| Compound | Case | Theory | Remark | Result |
|---|---|---|---|---|
| Ru (0001), bare | tricarbonyl(trimethylenemethane)ruthenium adsorbed on a full inhibitor layer of butylsilane (bound by SiH3(nBu) → SiC4H10* + H2; 6.3 per nm²), less one molecule per cell,, surface cell area 1.57 nm², p = 10 Pa | transition-state theory on optB88-vdW//r2SCAN+rVV10 | not checked against measurements; the reference layer relaxed to a lower form; with estimated vibrations | log10(equilibrium coverage) of the molecularly adsorbed species at 250 °C, as a fraction of sites and with reactions neglected -8.9 |
| amorphous HfO2 with 6.7 OH/nm² | HfCl4 adsorbed on a full inhibitor layer of 1,3-dimethylimidazol-2-ylidene (bound by IMe + H* → C5H9N2*; 0.8 per nm²), cell footprint 1.19 nm² | optB88-vdW//r2SCAN+rVV10 | not checked against measurements; one patch of a glass that a learned potential made | adsorption energy of the intact molecule, negative when bound -3.06 eV |
| methylated amorphous SiO2 with 2.8 Si-CH3/nm² and 1.4 OH/nm² (model of SiOCH) | reaction O-H* + Mn(iPr-amd)2 → O-Mn(iPr-amd)* + HiPr-amd (Mn(iPr-amd)2 = bis(N,N'-diisopropylacetamidinato)manganese) at a full inhibitor layer of (dimethylamino)trimethylsilane (bound by SiMe3(NMe2) + H* → SiC3H9* + C2H7N; 0.7 per nm²), cell footprint 1.45 nm² | optB88-vdW//r2SCAN+rVV10 | not checked against measurements; one patch of a glass that a learned potential made; the slab may have a lower form | ΔE, separated reactants → adsorbed products -1.94 eV; reaction energy including product desorption, relative to the separated reactants 0.04 eV |
| clean TiN(100) | reaction Mo(CO)6 → Mo(CO)5* + CO* at a full inhibitor layer of butyltrihydroxysilane (bound by Si(nBu)(OH)3 → SiC4H11O3* + ½ H2; 5.6 per nm²), surface cell area 1.78 nm², p = 10 Pa | transition-state theory on rev-vdW-DF2//r2SCAN+rVV10 | not checked against measurements; a structure isn't fully relaxed; a surface atom is drawn up, over an unknown barrier; from a constrained structure, not a true saddle; its electronic state is in doubt; the final products' energy is unknown; with estimated vibrations | lg(r_net / s⁻¹) per site, competing pathways excluded, T = 150 °C -119.3; lg(r_net / s⁻¹) per site, competing pathways excluded, T = 250 °C -96.9; lg(r_net / s⁻¹) per site, competing pathways excluded, T = 350 °C -81.6 |